Simulation summary

Task: estimate the HSE06-D3(BJ)//r2SCAN+rVV10 result for the reaction O-H* + TiBr4 → O-TiBr3* + HBr (first ligand exchange) on hydroxylated α-Al2O3(0001), with 15.3 bridging OH per nm² (1.37 nm² cell).
Answer: calculated pre-reaction bandgap of the thin slab with surface states included 5.65 eV, highest occupied level of the slab relative to the vacuum level before the reaction -6.32 eV, slab LUMO energy relative to vacuum before the reaction step -0.67 eV, calculated electronic gap of the thin slab model with its surface states following the reaction and release of any volatile product 3.50 eV, highest occupied level of the slab relative to the vacuum level after the reaction and removal of any gaseous product -7.38 eV and E_LUMO of the reacted slab vs. vacuum (any gas-phase product removed) -3.89 eV

Q: What does HSE06-D3(BJ)//r2SCAN+rVV10 give for the reaction N-H* + AlMeCl2 → N-AlCl2* + CH4 (first ligand exchange) on β-Si3N4(0001) terminated with 6.0 NH2 and 6.0 NH groups per nm² (A_cell = 1.50 nm²)?
A: The calculated pre-reaction bandgap of the thin slab with surface states included is 4.14 eV, the highest occupied level of the slab relative to the vacuum level before the reaction is -4.86 eV, the slab LUMO energy relative to vacuum before the reaction step is -0.72 eV, the calculated HOMO–LUMO gap of the thin slab at the TS (including surface states) is 4.50 eV, the calculated electronic gap of the thin slab model with its surface states following the reaction and release of any volatile product is 4.05 eV and the highest occupied level of the slab relative to the vacuum level after the reaction and removal of any gaseous product is -5.41 eV.

Q: What does HSE06-D3(BJ)//r2SCAN+rVV10 give for the reaction Zn(C2H5)2(g) + H* → ZnC2H5* + C2H6(g) (exchange with a surface group; the molecule's C atom bonds to the surface group's H atom, and the rest of the molecule stays on the surface) at a surface P atom on (001)-oriented In0.5Ga0.5P (2×2 surface, H-covered) (one H per dimer, 1.28 nm² cell) (remark: its k-points omit Γ, so the gap may be too wide; one random arrangement of the alloy)?
A: The calculated pre-reaction bandgap of the thin slab with surface states included is 2.24 eV, the highest occupied level of the slab relative to the vacuum level before the reaction is -5.36 eV, the slab LUMO energy relative to vacuum before the reaction step is -3.12 eV, the calculated HOMO–LUMO gap of the thin slab at the TS (including surface states) is 2.23 eV, the calculated electronic gap of the thin slab model with its surface states following the reaction and release of any volatile product is 2.18 eV and the highest occupied level of the slab relative to the vacuum level after the reaction and removal of any gaseous product is -5.09 eV.

Task: estimate the HSE06-D3(BJ)//r2SCAN+rVV10 result for the etch step (*Si)(*SiH)SiBr2 + HBr(g) → (*SiH)SiBr3 + *SiH (HBr breaking the Si-Si back bond; once the site has reacted with 1 HBr) on H-covered Si(110) with one adatom bound to each topmost Si (A_cell = 1.25 nm²) (remark: its k-points omit Γ, so the gap may be too wide).
Answer: calculated pre-reaction bandgap of the thin slab with surface states 2.43 eV, highest occupied level of the slab relative to the vacuum level before reaction -5.82 eV, lowest unoccupied level of the slab relative to the vacuum level before reaction -3.39 eV, calculated HOMO–LUMO gap of the thin slab at the transition state, including surface states 1.79 eV and calculated bandgap of the thin slab with surface states in the adsorbed-product configuration 2.53 eV